RPBE ΔSCF on r²SCAN+rVV10 geometries predicts that a surface Ti atom (bonded to H and 5 N, and to Si of the adsorbate; 0.1 Å below the adsorbate-free surface's top heavy atom) beside intact adsorbed SiH3 on bare TiN(100) (coverage 0.86 per nm²) (remark: its lab check passed, but had no case like this; its calibration, in a metal, may not carry over) has a binding energy of the Ti 2p3/2 photoemission line (zero at the Fermi level, calibrated using one measured line) of 454.87 eV. PBEsol ΔSCF on r²SCAN+rVV10 geometries gives a surface Ti atom (bonded to 9 Ti, and to Cl and Hf of the adsorbate; 0.1 Å above the adsorbate-free surface's top heavy atom; one of 4 alike) beside reacted HfCl4 (split into Cl2Hf (on Ti) and 2 × Cl (on Ti)) on bare Ti(0001) slab (coverage 0.84 per nm²) (remark: its lab check passed, but had no case like this; other products may be lower) a binding energy of the Ti 2p3/2 photoemission line (zero at the Fermi level, calibrated using one measured line) of 453.73 eV and a titanium 2p3/2 core-electron binding energy shift (ΔCEBE) from the same level in the substrate of 0.00 eV. r²SCAN ΔSCF on r²SCAN+rVV10 geometries gives a surface Ti atom (bonded to 5 O, and to N of the adsorbate; 0.8 Å below the adsorbate-free surface's top heavy atom) beside intact adsorbed N2O on clean (101)-oriented anatase-type TiO$_2$ surface (coverage 0.86 per nm²) (remark: its calibration, in a metal, may not carry over; less sure for a transition metal in a compound) a binding energy E$_b$ of the titanium 2p3/2 level with respect to the vacuum level of the surface without adsorbates (calibrated to one measured line) of 463.38 eV.